Simulation summary

Ti₃Ru₄Al (Pmmm); r2SCAN; Ti 3d partial density of states at the Fermi level per eV per Ti atom: 0.24; Ru 4d partial density of states at the Fermi level per eV per Ru atom: 0.20; Al 3p partial density of states at the Fermi level per eV per Al atom: 0.23